First-principles data

## interstitial oxygen near the interface between amorphous Al$_{2}$O$_{3}$ and the underlying amorphous InGaZn$_{4}$O$_{7}$, distance to interface 1 = 0.1 Å, in a-Al$_{2}$O$_{3}$, CN(O) = 2 at q = +2, CN(Al) = 2 and CN(Zn) = 3 at q = -2
DFT-r2SCAN results
remark: one site in one model; a metastable level in HSE06; the glass itself may hold the carrier; the defect moves or rebonds away from this site; not converged with the cell's size; its depth differs with its charge; the same calculation in HSE06 missed its lab check
transition level above valence band of amorphous InGaZn4O7 (+2/-1): 0.14 eV

## an O vacancy with added H near the interface of amorphous HfO2 on amorphous InGaZn4O7, 1.8 Å into the amorphous HfO2 from interface 1
HISS results
remark: one site in one model; one charge is only metastable; the passivant doesn't stay bonded at the defect; the defect moves or rebonds away from this site; includes a wider rearrangement of the stack; the same calculation in HSE06 missed its lab check
transition level above valence band of amorphous InGaZn4O7 (+3/+2): 6.34 eV